Calculated properties

1. the aqueous cleavage of the Si-N bond of Si(OSiH3)(NH2)2-NHSiH3 (a cluster model of silicon oxynitride) by water (helped by H3PO4), 3 further explicit waters, etchant at 1 mol/L, associative path: ωB97M-V/SMD//B3LYP-D4 (remark: this method missed its lab check; no saddle was found, so a constrained structure stands in for it) free energy of the Si–O bond-forming transition state TS1 relative to the isolated reactants at 25 °C 27.6 kJ/mol